Formula & Symmetry & Case & Theory & Remark & Result & measured \\
\hline
Na3ScCl6 & P21/c & - & DFT-HSE06 & - & formation energy from the elements -2.10 eV per atom & - \\
H|Ge4|H with 5×10¹² holes per cm² & - & - & VASP (PBE, rigid bands) & - & bandgap Stark shift -38 meV; gate bias -0.0740 V; capacitance-equivalent thickness t_CET 1.86 nm & - \\
Rh2VTe4 & No. 12 & - & DFT-r2SCAN & - & total magnetic moment per atom 0.00 μB per atom & - \\
Ir2SiB2 & I4/mmm & (101) surface & DFT-PBE & - & WF 5.07 eV & - \\
Pt6Sn2P (10-11) & No. 189 & - & DFT-r2SCAN & - & surface energy per unit area 0.80 J/m2 & - \\
Sr3Ca5Hf4O16 & No. 5 & - & DD-r2SCANH with spin-orbit coupling & - & DD-r²SCANH direct–fundamental gap difference Eg,dir − Eg 0.00 eV & - \\
Ba3Mg6Bi5Sb & No. 156 & - & DFT-HSE06 & - & total magnetic moment per atom 0.00 μB per atom & - \\
CaAu & No. 63 & - & DFT-PBE & - & computed VBM–CBM gap 0.00 eV & - \\
LiTa2CS2 & No. 164 & face: (0 0 1) & r2SCAN, with faces that PET-OMat relaxed and DFT didn't & - & energy of formation for a particle size of 5 nm, from surface slabs optimised solely by an ML potential -1.089 eV per atom & - \\
ScTiCu4 & No. 123 & - & DFT-r2SCAN & - & mean atomic volume 14.0 A^3/atom & - \\
Bi(IO3)2Cl & P-3 & - & vdW-DF3-opt2 & - & total magnetic moment per atom 0.00 μB per atom & - \\
RbHo3Al10C10 & No. 194 & - & DFT-r2SCAN & 4f levels left out & computed VBM–CBM gap 0.37 eV & - \\
orthorhombic lanthanum scandium oxide & No. 62 & - & DFT-r2SCAN & - & ion-clamped dielectric constant (r²SCAN) 4.63 & - \\
c-trizirconium tetranitride & No. 220 & - & r2SCAN+rVV10 & - & computed VBM–CBM gap 0.99 eV & band gap = 1.6 eV (cubic Th3P4 type, direct; spectroscopy combined with theory, soft X-ray spectroscopy) \\
+1% strained Si surface made up of H-Si-Si-Cl dimers & - & - & r2SCAN ΔSCF with a full core hole & - & Si 2p CLS (left atom) 0.16 eV & - \\
ReO3Br & No. 31 & - & DFT-HSE06 & - & computed VBM–CBM gap 2.03 eV & - \\
Gd5Pd2Bi & No. 140 & - & the free ion's multiplets & - & effective magnetic moment of the free f ion at room temperature 7.9 μB & - \\
Ruddlesden–Popper Cs2SnI2Cl2 & - & - & DD-r2SCANH with spin-orbit coupling & - & DD-r²SCANH direct–fundamental gap difference Eg,dir − Eg 0.00 eV & - \\
GaHf2N3 & No. 11 & - & DFT-r2SCAN & - & total magnetic moment per atom 0.00 μB per atom & - \\
hafnium on twelve monolayers of aluminum nitride on GaN at a strain of −2.4% with indium in atomic plane 2 of the channel & - & - & DFT-PBEsol & planes in order from the GaN & 2DEG density 33.5 10¹²/cm²; averaged barrier height φ_avg 1.69 eV; min. buckling of a nitride atomic layer 0.59 Å; depth of the two-dimensional electron gas 3.56 Å; sub-band separation 1.10 eV & - \\
Ru2GaGe & No. 123 & - & DFT-r2SCAN & - & volumetric mass density 10.59 g/cm³; E_compound − E_competing phases 8 meV/atom; cohesive energy of the solid 5.11 eV per atom; Fermi-level density of states 0.46 per eV per atom & - \\
stibnite-type BiSbSe3 & - & - & r2SCAN+rVV10 & - & volumetric mass density 6.73 g/cm³; E_compound − E_competing phases 5 meV/atom; cohesive energy of the solid 3.05 eV per atom & - \\
cubic-phase BN containing 10^18.78 Be atoms/cm³ after growth at 900 °C with anion share 1 & - & - & our DFT code (r2SCAN) & an upper limit & log10 of the compensating charge density in e/cm³ 12 & - \\
indium antimonate & No. 13 & - & DFT-HSE06 & - & computed minimum direct energy gap 3.02 eV & - \\
Cs3As2I9 & No. 164 & H in an interstitial position & r2SCAN+rVV10, against HSE06's band edges & - & depth of the defect's deepest level from the nearer band edge 0.66 eV; defect donor level below the conduction band edge 0.66 eV; Hi acceptor level above the VBM 1.29 eV & - \\
CsGdO2 & No. 194 & - & DFT-r2SCAN & - & mean atomic volume 19.1 A^3/atom & - \\
B(C(F)(C(F)(F)F)C(F)(F)F)(C(F)(F)C(F)(F)F)Cl, 100 °C & - & - & PySCF (B3LYP, small basis) & - & ETS(oxide) 0.19 eV; ΔEr on the oxide surface -0.58 eV & - \\
LiPt (110) & No. 221 & - & DFT-PBE & - & surface energy per unit area 1.20 J/m2 & - \\
LuCBr & No. 12 & - & r2SCAN+rVV10 & - & sliding energy barrier 0.89 meV/Å^2; barrier height for layer gliding (at the higher-barrier gap where there are two) 0.89 meV/Å^2 & - \\
Si–CH2–Si(O) dimer capped with H2N– (left) and –H (right) at a strain of +1.5% & - & - & DFT-PBE & - & strain and steric energy penalty 0.99 eV per dimer & - \\
BaHo3Ir3 & No. 129 & - & DFT-r2SCAN & - & volumetric mass density 11.97 g/cm³; E_compound − E_competing phases 53 meV/atom; Fermi-level density of states 0.42 per eV per atom & - \\
fluorine on the (111) surface of silicon & - & - & DFT-HSE06 & - & ionisation energy 7.11 eV & - \\